DFT results

Calculations on the (Mg_{Ga} + Zn_{Ga}) complex in wurtzite GaN (P63mc) (charge 0, spin 1, about Cs symmetry, nucleus: Zn with 4 N at 1.97 to 2.08 Å, part of the defect, 2.08 Å from the atom with the most spin) with r²SCAN on HSE06 geometries (remark: probably depends on the cell's size; the isotropic part lacks core polarization) yield an isotropic hyperfine coupling constant of ⁶⁷Zn of -25.9 MHz and a ⁶⁷Zn dipolar hyperfine coupling T (A∥ = a_iso + 2T) of 1.97 MHz.
With r²SCAN on HSE06 geometries, we obtain for the (Ag_{Zn} + N_{O}) complex in wurtzite ZnO (charge 0, spin 1, about C1 symmetry, nucleus: Zn with 3 O at 1.95 to 1.98 Å and 1 N at 1.97 Å, 1.97 Å from the atom with the most spin) (remark: the ground state is unsure; the isotropic part lacks core polarization) an isotropic hyperfine coupling constant of ⁶⁷Zn of -14.4 MHz and a ⁶⁷Zn dipolar hyperfine coupling T (A∥ = a_iso + 2T) of 1.57 MHz.
Calculations on the (Si_{Al} + Zn_{Al}) complex in α-Al2O3 (charge +1, spin 1/2, about C1 symmetry, nucleus: Zn with 6 O at 1.92 to 2.24 Å, part of the defect, 2.07 Å from the atom with the most spin) with r²SCAN on HSE06 geometries (remark: the isotropic part lacks core polarization) yield an isotropic hyperfine coupling constant of ⁶⁷Zn of -52.7 MHz and a ⁶⁷Zn dipolar hyperfine coupling T (A∥ = a_iso + 2T) of -19.0 MHz.